First-principles data

AsK2LiO4 (space group No. 14), temperature: 300; r²SCAN; lattice thermal conductivity along c at 300 K by the Boltzmann equation in r2SCAN: 0.72 W/(m K)
Ag2ZnPtO4 (space group P-31m), temperature: 300, grain: 50; r²SCAN; lattice thermal conductivity along c at 300 K by the Boltzmann equation in r2SCAN: 10.28 W/(m K); share of the lattice thermal conductivity in r2SCAN at 300 K that is left in grains of 50 nm: 45 %
A-type Dy2O3, temperature: 300; r²SCAN; lattice thermal conductivity along c at 300 K by the Boltzmann equation in r2SCAN: 5.63 W/(m K)
AuNa2P (space group No. 63), temperature: 300; r²SCAN; lattice thermal conductivity along c at 300 K by the Boltzmann equation in r2SCAN: 1.46 W/(m K)
NaBiTeSe (space group R3m), temperature: 300; r2SCAN+rVV10; lattice thermal conductivity along c at 300 K by the Boltzmann equation in r2SCAN: 0.85 W/(m K)
CaMg3(CO3)4 (space group R32), temperature: 300; r²SCAN; lattice thermal conductivity along c at 300 K by the Boltzmann equation in r2SCAN: 3.10 W/(m K)
ordered In0.75Ga0.25S (space group No. 6), temperature: 300; r2SCAN+rVV10; lattice thermal conductivity along c at 300 K by the Boltzmann equation in r2SCAN: 5.75 W/(m K)
HfO4Sn (space group No. 13), temperature: 300; r²SCAN; lattice thermal conductivity along c at 300 K by the Boltzmann equation in r2SCAN: 17.93 W/(m K)
ZnRh2O4 (space group Fd-3m), temperature: 300; r²SCAN; lattice thermal conductivity along c at 300 K by the Boltzmann equation in r2SCAN: 52.62 W/(m K); ratio of the lattice thermal conductivity to the linear expansion at 300 K in r2SCAN: 10.22 MW/m
O7Pd3Zn (space group No. 148), temperature: 300; r²SCAN; lattice thermal conductivity along c at 300 K by the Boltzmann equation in r2SCAN: 8.08 W/(m K)
zinc-blende InP (space group F-43m), temperature: 300; r2SCAN+rVV10; lattice thermal conductivity along c at 300 K by the Boltzmann equation in r2SCAN: 70.42 W/(m K) [experiment: thermal conductivity = 70 W/(m K) (cubic)]
As2MgO6 (space group No. 162), temperature: 300; r²SCAN; lattice thermal conductivity along c at 300 K by the Boltzmann equation in r2SCAN: 9.39 W/(m K)
GaGe2AsTe6 (space group R3), temperature: 300; r2SCAN+rVV10; lattice thermal conductivity along c at 300 K by the Boltzmann equation in r2SCAN: 0.66 W/(m K)
Ga2Te5 (space group No. 87), temperature: 300; r2SCAN+rVV10; lattice thermal conductivity along c at 300 K by the Boltzmann equation in r2SCAN: 4.24 W/(m K)
Ca2CrRe2O12 (space group C2/c), temperature: 300; r²SCAN; lattice thermal conductivity along c at 300 K by the Boltzmann equation in r2SCAN: 1.15 W/(m K)
ordered Mg0.5Cd0.5S (space group No. 156), temperature: 300; r2SCAN+rVV10; lattice thermal conductivity along c at 300 K by the Boltzmann equation in r2SCAN: 2.55 W/(m K)
LiZr2Rh2CuSn2 (space group R3m), temperature: 300; r2SCAN+rVV10; lattice thermal conductivity along c at 300 K by the Boltzmann equation in r2SCAN: 1.91 W/(m K)
ZnCo2O4 (space group Fd-3m), temperature: 300; r²SCAN; lattice thermal conductivity along c at 300 K by the Boltzmann equation in r2SCAN: 57.73 W/(m K)
ordered ZnSe0.5S0.5 (space group No. 115), temperature: 300; r²SCAN; lattice thermal conductivity along c at 300 K by the Boltzmann equation in r2SCAN: 16.88 W/(m K)
Bi4O8TeY2 (space group No. 123), temperature: 300; r²SCAN; lattice thermal conductivity along c at 300 K by the Boltzmann equation in r2SCAN: 0.76 W/(m K)
BaLa2O5Zn (space group No. 140), temperature: 300; r²SCAN; lattice thermal conductivity along c at 300 K by the Boltzmann equation in r2SCAN: 2.82 W/(m K)
INaO3 (space group No. 62), temperature: 300; r²SCAN; lattice thermal conductivity along c at 300 K by the Boltzmann equation in r2SCAN: 1.52 W/(m K)
AsIZn2 (space group No. 33), temperature: 300; r2SCAN+rVV10; lattice thermal conductivity along c at 300 K by the Boltzmann equation in r2SCAN: 0.86 W/(m K)
YRhN2 (space group R-3m), temperature: 300; r²SCAN; lattice thermal conductivity along c at 300 K by the Boltzmann equation in r2SCAN: 30.17 W/(m K)
PtSe (space group No. 84), temperature: 300; r²SCAN; lattice thermal conductivity along c at 300 K by the Boltzmann equation in r2SCAN: 14.56 W/(m K)
Br2Hf (space group No. 194), temperature: 300; r2SCAN+rVV10; lattice thermal conductivity along c at 300 K by the Boltzmann equation in r2SCAN: 1.30 W/(m K)
Be4CN4Si2 (space group No. 119), temperature: 300; r2SCAN+rVV10; lattice thermal conductivity along c at 300 K by the Boltzmann equation in r2SCAN: 13.71 W/(m K)
Tl2Ta2Si3O12 (space group P213), temperature: 300; r²SCAN; lattice thermal conductivity along c at 300 K by the Boltzmann equation in r2SCAN: 0.84 W/(m K)
O4SbSc (space group No. 65), temperature: 300; r²SCAN; lattice thermal conductivity along c at 300 K by the Boltzmann equation in r2SCAN: 52.52 W/(m K)
AsO13Pb4Sn2Ta (space group No. 4), temperature: 300; r²SCAN; lattice thermal conductivity along c at 300 K by the Boltzmann equation in r2SCAN: 1.21 W/(m K)
zinc-blende GeSi (space group F-43m), temperature: 300; r²SCAN; lattice thermal conductivity along c at 300 K by the Boltzmann equation in r2SCAN: 136.20 W/(m K); rise in the lattice thermal conductivity in r2SCAN at 300 K with one isotope of each element: 51.1 %
CdO4Sc2 (space group No. 227), temperature: 300; r²SCAN; lattice thermal conductivity along c at 300 K by the Boltzmann equation in r2SCAN: 13.61 W/(m K)